Computed values

formula  symmetry  system  functional  remark  result
hexagonal VN  P-6m2  vacancy-mediated platinum diffusion, substituting for V, as a complex with a vacant V site  optB86b-vdW on r²SCAN geometries  not checked against measurements; a structure wasn't relaxed in its final electronic state  impurity–vacancy binding energy (positive if attractive) 1.06 eV
splitting of surface-bound Si2Cl6 into adsorbed SiCl2SiCl3 and one chlorine adatom on the silicon-terminated (112) face of tetragonal MoSi2 precovered with 4.8 bromine atoms per square nanometer  -  simulation cell of 1.24 nm² in the surface plane  r²SCAN+rVV10//rev-vdW-DF2  the same calculation in rev-vdW-DF2 missed its lab check on clean surfaces' barriers; the surface itself rearranges; the layer rearranges into a higher form than its reference, and a lower one may exist; the saddle is mainly another motion than the bond's breaking; the clean surface's value is doubtful  TS energy shift, covered minus clean surface, gas-referenced 1.50 eV
overall reaction WBr5(g) + (5/4) CH3OH(g) = W(s) + (5/4) CO(g) + 5 HBr(g)  -  -  ωB97M(2) with measured sublimation enthalpies  the same calculation in ωB97M-V missed its lab check  change in enthalpy on reaction, ΔH, at 298 K 1.89 eV
anatase TiO2 (I41/amd) doped with H on 3.12% of the O sites (1.8×10²¹ cm⁻³)  -  non-SOC calculation, ordered array of neutral impurities, host at its undoped r2SCAN lattice constants  TASK on r²SCAN geometries  not checked against measurements  Fermi energy above the conduction band edge for jellium doping of the pure host to the same electron density 0.435 eV
quartz (SiO2)  P3221  complex of substitutional aluminum on the silicon site and substitutional carbon on the silicon site, spin-polarized, total moment 2 μB at charge state +1 and 1 μB at charge state 0  HSE06  such energies were too low in their lab check  vertical transition energy for radiative electron capture, initial charge state +1 6.02 eV; Franck-Condon photoionization energy for hole release from charge +1 1.81 eV
bare cubic TaN(100), distorted  -  surface Ta atom (bonded to 5 N, and to Ru of the adsorbate; level with the adsorbate-free surface's top heavy atom) beside intact adsorbed Ru(EtCp)2, coverage 0.65 per nm²  RPBE ΔSCF on r²SCAN+rVV10 geometries  its lab check passed, but had no case like this; the thin slab distorts; the surface is metastable, as it has a lower form; a lower magnetic state wasn't used; partly dissociated, with a bond stretched by over 18%; the slab is probably too thin, so it may be 0.4 eV off; its calibration, in a metal, may not carry over; a bond of the surface opens  Ta 4f7/2 BE (vs. EF, one-point calibration to experiment) 23.75 eV
Ni at the symmetric (11-24)[1-100] tilt GB in Ru (hcp)  -  solute in place of Ru, solute density per area 3.1 nm⁻²  PBEsol + Landauer transport  the same calculation in r2SCAN missed its lab check on pure metals' clean boundaries; may not be converged  impurity-induced excess boundary resistance (resistance × area) 0.017 fΩ m²; RA product 0.758 fΩ m²; electron reflection coefficient R (mean) 57.0 %; specific Landauer conductance (per unit area) 0.7523 ×10¹⁵ S/m²
Si vacancy with added H near the interface of nitrided SiO2 on 4H-SiC(11-20)  -  4H-SiC side, 2.2 Å from interface no. 1  r²SCAN  one site in one model; the defect moves or rebonds away from this site; includes a wider rearrangement of the stack; the passivant doesn't stay bonded at the defect; its depth differs with its charge; not checked against measurements  energy required to remove the H atom to a free neutral atom at fixed defect charge +1 2.26 eV
Ga2O3 in the amorphous state  -  O atom (neighbours Ga at 1.82 Å (which has 4 O), Ga at 1.86 Å (4 O), Ga at 1.95 Å (6 O); 3.97 Å from the defect) at interstitial H (charge -1; as H on metal; nearest metals Ga at 1.5 Å, Ga at 2.5 Å, Ga at 2.8 Å, Ga at 3.2 Å and Ga at 3.4 Å)  r²SCAN  such values missed their lab check; a learned potential made the glass; usually not the lowest form at this charge  ¹⁷O quadrupole coupling constant (C_Q) 5.65 MHz; quadrupolar asymmetry parameter ηQ 0.39
amorphous mixed oxide of indium, gallium and zinc in the atomic proportions 2:1:3  -  O atom (bonded to 1 In and 3 Zn at 1.88 to 2.17 Å), melt-quench model no. 4, without defects  r²SCAN with semicore states  such values missed their lab check; a learned potential made the glass  ¹⁷O quadrupole coupling constant (C_Q) -2.10 MHz
amorphous In-Ga-Zn oxide (In:Ga:Zn = 3:2:1)  -  O atom (bonded to 1 In and 3 Ga; to 3 Ga without the defect; 2.89 Å from the defect) at an O vacancy holding one H (charge -1; as H on metal; the missing O was bonded to 2 In and 2 Ga; nearest metals Ga at 1.6 Å, In at 2.1 Å, Ga at 2.2 Å, In at 2.8 Å and Zn at 3.4 Å)  HSE06 on r²SCAN geometries  such values missed their lab check; a learned potential made the glass; it may ionize in a larger cell; metals trap two of the electrons, and in HSE06 such forms are almost never as stable as charge +1  ¹⁷O quadrupole coupling constant (C_Q) 4.54 MHz
amorphous Ga-Zn oxide (Ga:Zn = 1:1)  -  O atom (bonded to 2 Ga and 1 Zn; 3.37 Å from the defect) at an O vacancy (charge +2; the missing O was bonded to 4 Zn; nearest metals Zn at 1.8 Å, Zn at 2.1 Å, Zn at 2.4 Å, Zn at 2.5 Å and Ga at 3.0 Å)  r²SCAN  not checked against measurements; a learned potential made the glass; without the cell's charged background, about 0.2 eV higher per unit of positive charge; with the core hole its sign may differ  initial-state O 1s binding energy relative to the average for oxygen in the defect-free film -0.04 eV; O 1s binding energy shift without final-state effects, relative to the same atom in the absence of the defect -0.25 eV
wurtzite AlN  -  complex of substitutional beryllium on the aluminum site and substitutional silicon on the aluminum site, charge +1, spin 1/2, about Cs symmetry, nucleus: N with 3 Al at 1.89 Å, with the most spin  r²SCAN on HSE06 geometries  -  quadrupolar coupling constant CQ for nitrogen-14 5.51 MHz; Voronoi atomic spin population ρ 0.732 electrons
aminated monoclinic HfO2(001) (bridging NH2: 3.8 nm⁻², bridging OH: 3.8 nm⁻²)  -  surface N atom (bonded to 2 H, O and Hf; donating an H bond to F; 0.2 Å above the adsorbate-free surface's top heavy atom) beside reacted ClF3 (split into ClF (with no bond to the surface) and 2 × F (on Hf)), areal coverage of 0.95 per square nanometer  r²SCAN on r²SCAN+rVV10 geometries  the surface is metastable, as it has a lower form; other products may be lower  atoms-in-molecules (AIM) charge on N in the ground state -0.77 e
CH3 on Al-terminated Al3Ti(110) with a preadsorbed N(CH3)2 density of 3.6 × 10¹⁴ cm⁻²  -  simulation cell of 1.4 nm² in the surface plane  rev-vdW-DF2  -  nearest surface Al distance from adsorbate C 2.04 Å; d_C–H of the adsorbed species 1.10 Å
diamond cubic Si  Fd-3m  Au on Si's site next to Bi on Si's site, charge -1, spin 1/2, about C1 symmetry, nucleus: Si with 3 Si at 2.32 to 2.36 Å and 1 Au at 2.38 Å, with the most spin  DD-PBE0 on HSE06 geometries  -  Voronoi atomic spin population ρ 0.185 electrons
clean Rh(111)  -  band of the up-and-down vibration of H bonded to three Rh (mixed with the in-plane vibration of H bonded to three Rh; 3 modes per cell) at the reacting site before the step SiH3* → SiH2* + H* (earlier: SiH4 dissociates at its bond to H), lateral cell size 1.0 nm²  rev-vdW-DF2  such values missed their lab check in r2SCAN+rVV10; two H had left the Si atom beforehand, which the equation doesn't show  intensity-weighted harmonic frequency ΣI_iω_i/ΣI_i 1203 cm-1
3C-GaP  -  complex of substitutional oxygen on the phosphorus site and substitutional silicon on the gallium site, charge 0, Cs symmetry, local vibrational mode: the 3rd highest of 6  RPBE at r²SCAN's lattice  -  harmonic vibrational frequency (64-site supercell, single k-point) 436 cm-1
V_O–F complex near the m-HfO2(001)/a-SiO2 interface  -  distance from interface 1 into the amorphous SiO2: 2.0 Å  r²SCAN  one site in one model; the same calculation in HSE06 missed its lab check  defect level (+1/-1) measured from the valence band edge of monoclinic HfO2 4.00 eV
ZnF2(110) with one added ZnF2 unit  -  ligand transfer F* + BCl3 → Cl* + BFCl2, which hands Cl to the added Zn atom (originally bonded to 5 F), 1.65 nm² cell  ωB97M-V//r²SCAN+rVV10  not checked against measurements  adsorption energy E_ads prior to reaction, with negative values for exothermic adsorption -1.51 eV; energy change from the separated reactants to the products as adsorbed, desorption not included -1.46 eV; ΔE_rxn (separated reactants → separated products, lowest-energy surface configuration found) -1.04 eV
clean Ir(111)  -  band of the antisymmetric deformation of CH3 bonded to N (the lower in wavenumber of 2 such; one mode per cell) at the reacting site before the step NMe2* + H* → HNMe2 (earlier: HNMe2 dissociates at a bond to H), lateral cell size 1.0 nm²  r²SCAN+rVV10  not checked against measurements  IIR per cell (E ⊥ surface) 0.0 km/mol
β-Si3N4  -  substitutional selenium on the nitrogen site, N position 2c on the triad axis, defect charge -1, n_defect = 1 × 10²⁰ cm⁻³, carrier–phonon scattering omitted, orientation-averaged  r²SCAN + T-matrix and Boltzmann transport  this method missed its lab check on dopants that give free carriers; may not be converged in the phonon mesh; this method makes the pure crystal's conductivity far too high  lattice thermal conductivity at 300 K with defect scattering from the mass difference only 110 W/mK
surface-hydroxylated bixbyite-structured In2O3(111) bearing 3.4 bridge-bonded OH per nm²  -  Br atom (bonded to In of the surface; accepting an H bond from O) of reacted HBr (split into Br (on In) and H (on O)), areal coverage of 0.56 per square nanometer  HSE06 ΔSCF on r²SCAN+rVV10 geometries  its lab check passed, but had no case like this; other products may be lower  Br 3d5/2 core-level binding energy (CLBE, from the surface's pre-adsorption vacuum level, aligned to one measured peak) 73.00 eV
Pd_i in amorphous ZrB2  -  relaxation started from the biggest holes in the network, averaged over sites  r²SCAN  a learned potential made the glass  Bader charge of Pd at the saddle point of the lowest-barrier hop -0.81 e; V_Bader(Pd) at the lowest-barrier saddle point 18.6 Å³; magnetic moment of Pd at the easiest hop's saddle 0 Bohr magnetons; nearest-neighbour distance of Pd at the saddle point of the lowest-barrier hop 2.05 Å